DFT results

Within harmonic transition-state theory on optB88-vdW//rev-vdW-DF2, the decomposition of surface-bound OCHCC(O)O to surface-bound CHCC(O)O and oxygen adatom on Ir(100) (remark: the same calculation in rev-vdW-DF2 missed its lab check on barriers; the barrier may be too low, as DFT didn't follow the whole path) is found to have a log10(k$_f$/s⁻¹) at 200 °C of 2.5, a log10(k$_f$/s⁻¹) at 300 °C of 4.4, a log10(k$_f$/s⁻¹) at 400 °C of 5.7 and a common logarithm of the rate constant of the back reaction in s⁻¹ per site, at 300 °C and unit coverages of 5.8. the splitting of adsorbed CH into C and H adatoms on Al/Ru-terminated RuAl(110) was studied in harmonic transition-state theory on optB88-vdW//rev-vdW-DF2 (remark: the same calculation in rev-vdW-DF2 missed its lab check on barriers), where its log10(k$_f$/s⁻¹) at 200 °C equals 3.8, its log10(k$_f$/s⁻¹) at 300 °C equals 5.5, its log10(k$_f$/s⁻¹) at 400 °C equals 6.6 and its common logarithm of the rate constant of the back reaction in s⁻¹ per site, at 300 °C and unit coverages equals 4.7.